DFT results

Within hybrid DFT (HSE06), Nb2CoAl3 (R-3m) (remark: without LO-TO splitting) is found to have a highest zone-center phonon of 528 cm-1.

Within DFT (r2SCAN), CoRhAl (P3m1, #156) (remark: doubtful; without LO-TO splitting) is found to have a highest zone-center phonon of 373 cm-1.

Within DFT (PBEsol), LiYRhSb (F-43m) (remark: without LO-TO splitting) is found to have a highest zone-center phonon of 344 cm-1.

Within MACE-MPA-0 (machine-learned potential), Sr3PbTi2O9 (P-3m1, #164) (remark: without LO-TO splitting) is found to have a highest zone-center phonon of 762 cm-1.

K2FeSe2 (Ibam, #72) was studied in PET-OMat-S (machine-learned potential) (remark: without LO-TO splitting), where its highest zone-center phonon equals 220 cm-1.

Within PET-OMat-S (machine-learned potential), Gd3FeIn (Pm-3m, #221) (remark: without LO-TO splitting) is found to have a highest zone-center phonon of 118 cm-1.

ZnAg2Mn2O6 (R-3, #148) was studied in PET-OMat-S (machine-learned potential) (remark: without LO-TO splitting), where its highest zone-center phonon equals 532 cm-1.

PbH3Cl (Cmc21) was studied in PET-OMat-S+D3(BJ) (machine-learned potential) (remark: without LO-TO splitting), where its highest zone-center phonon equals 1814 cm-1.

Cu4ZnPb (P-1, #2) was studied in PET-OMat-S (machine-learned potential) (remark: without LO-TO splitting), where its highest zone-center phonon equals 195 cm-1.

Within SevenNet-l3i5 (machine-learned potential), AuSnSb (P3m1, #156) (remark: without LO-TO splitting) is found to have a highest zone-center phonon of 99 cm-1.

Mg3Cd3SSe5 (P3m1, #156) was studied in PET-OMat-S (machine-learned potential) (remark: without LO-TO splitting), where its highest zone-center phonon equals 350 cm-1.

Rb4ZnCdGeSn (Cm) was studied in MACE-MPA-0 (machine-learned potential) (remark: without LO-TO splitting), where its highest zone-center phonon equals 210 cm-1.

Within SevenNet-l3i5 (machine-learned potential), MgAl2SnO6 (R3, #146) (remark: without LO-TO splitting) is found to have a highest zone-center phonon of 680 cm-1.

PbB2ZrO6 (R-3, #148) was studied in MACE-MPA-0 (machine-learned potential) (remark: without LO-TO splitting), where its highest zone-center phonon equals 1156 cm-1.

Within DFT (PBEsol), MgY3Ga2 (P4/mmm, #123) (remark: without LO-TO splitting) is found to have a highest zone-center phonon of 229 cm-1.

TiPt6Ge6 (P6/mmm, #191) was studied in PET-OMat-S (machine-learned potential) (remark: without LO-TO splitting), where its highest zone-center phonon equals 256 cm-1.

Within PET-OMat-S (machine-learned potential), In5AlP5Sb (P3m1) (remark: without LO-TO splitting) is found to have a highest zone-center phonon of 421 cm-1.

Fe5WSi4 (P4/mmm, #123) was studied in PET-OMat-S (machine-learned potential) (remark: without LO-TO splitting), where its highest zone-center phonon equals 487 cm-1.

Within SevenNet-0 (machine-learned potential), BeMnS2 (I-42d, #122) (remark: without LO-TO splitting) is found to have a highest zone-center phonon of 490 cm-1.

MgPd5In2 (I4/mmm, #139) was studied in DFT (PBEsol) (remark: without LO-TO splitting), where its highest zone-center phonon equals 282 cm-1.

V2Mn3CoSi2 (R3m, #160) was studied in MACE-MPA-0 (machine-learned potential) (remark: without LO-TO splitting), where its highest zone-center phonon equals 349 cm-1.

Within hybrid DFT (HSE06), SrCa3Co2Ag2N2 (Fmmm) (remark: without LO-TO splitting) is found to have a highest zone-center phonon of 772 cm-1.

Within DFT (PBEsol), V5AlC2 (Immm) (remark: without LO-TO splitting) is found to have a highest zone-center phonon of 645 cm-1.

C7H4Br2S (P2_1/m, #11) was studied in SevenNet-0+D3(BJ) (machine-learned potential) (remark: doubtful: it relaxed to a cell whose proportions differ from the given one's by over 8%; without LO-TO splitting), where its highest zone-center phonon equals 3176 cm-1.

Within rigid-ion Morse (force field), Sr3TiGeO7 (I4mm, #107) (remark: without LO-TO splitting) is found to have a highest zone-center phonon of 716 cm-1.

Within DFT (PBEsol), V6NiBi2 (P-62m, #189) (remark: without LO-TO splitting) is found to have a highest zone-center phonon of 304 cm-1.

Sn4SSe2Te (P4/mmm) was studied in PET-MAD-S 1.6 (machine-learned potential) (remark: without LO-TO splitting), where its highest zone-center phonon equals 167 cm-1.

Within DFT (PBEsol), HfPtSi (P-62m, #189) (remark: without LO-TO splitting) is found to have a highest zone-center phonon of 382 cm-1.

Cr4AgZnSe8 (F-43m) was studied in DFT (PBEsol) (remark: without LO-TO splitting), where its highest zone-center phonon equals 288 cm-1.

Nb4Mn4Ni4Zn3Ga (P-43m, #215) was studied in DFT (r2SCAN) (remark: without LO-TO splitting), where its highest zone-center phonon equals 264 cm-1.

Be2Hg3SSe4 (I-4m2, #119) was studied in PET-MAD-S 1.6 (machine-learned potential) (remark: without LO-TO splitting), where its highest zone-center phonon equals 510 cm-1.

Ca2Ag5Al2 (P4/mmm, #123) was studied in PET-OMAD-S (machine-learned potential) (remark: without LO-TO splitting), where its highest zone-center phonon equals 327 cm-1.